First-principles data

compound & symmetry & case & functional & isotropic part of the ¹⁷O hyperfine tensor [MHz] & b(¹⁷O) in A∥ = a + 2b [MHz] & ¹⁷O quadrupole coupling constant [MHz] & quadrupolar asymmetry parameter ηQ & atomic spin population (Voronoi partitioning) [electrons] & p contribution to the site's PAW-sphere spin magnetisation [electrons] \\
\hline
InGaZnO4 & P2/m, #10 & Mn(Ga) center, Ga and Zn ordered in rows, charge +2, spin 1, about Cs symmetry, nucleus: O with 1 Mn at 1.73 Å, 1 Ga at 2.04 Å and 1 Zn at 2.14 Å, 1.73 Å from the atom with the most spin, mean of 2 alike & HSE06 & -4.29 & -10.2 & 7.29 & 0.65 & -0.003 & -0.015 \\